Simulation summary

DFT (r2SCAN) run on CaNi3O4 (Pm-3n), neutral O vacancy, 32-atom cell finished: average DOS within approximately ±0.4 eV of the Fermi level = 0.379 states/eV per atom
r²SCAN+rVV10 run on MnTe₂S₆ (C2/m, No. 12), freestanding sheet, 2 layers finished: ⟨dNN⟩ = 2.430 Å, thickness excluding van der Waals radii = 8.855 Å, mean layer spacing = 5.831 Å